At the r²SCAN+rVV10 level, trigonal TaW3SSe7 in P3m1 (-0.5% uniaxial strain along [11-20]) shows a near-Fermi-level density of states (DOS, window half-width ≈ 0.4 eV) of 0.199 states/eV per atom.
At the PET-OMat-S (machine-learned potential) level, triclinic V3Mn2ReCo3Pt3 in P-1 (-0.75% biaxial strain in the (100) plane) shows a strain energy of 1.560 meV per atom and a mean in-plane normal stress in the tension-positive convention of -2.914 GPa.